Calculated properties

Q: What does r2SCAN meta-GGA give for NdRhSi3 [I4mm]?
A: The energy of formation is -0.83 eV/atom.

Q: What does r2SCAN meta-GGA give for Sc4Au3Al [R-3m]?
A: The energy of formation is -0.77 eV/atom.